Computed values

Task: estimate the r²SCAN result for LaCdInGaAl4 (space group P4mm) (remark: doubtful: the cell and its end members may not have kept one structure).
Answer: energy relative to the composition-weighted average of LaCdGa2Al4 and LaCdIn2Al4 in their P4/mmm forms 4.571 meV per atom